Computed values

crystal	case	theory	remark	harmonic frequency with H replaced by D [cm⁻¹]
β-Si3N4(0001) (NH2: 6.0 nm⁻², NH: 6.0 nm⁻²)	band of the rock of NH2 bonded to Si (the 3rd highest in wavenumber of 3 such; one mode per cell) at the reacting site after the step N-H* + Hf(NMe2)4 → N-Hf(NMe2)3* + HNMe2, cell area 1.5 nm²	r2SCAN+rVV10	such values missed their lab check in r2SCAN+rVV10; the product may have lower forms	669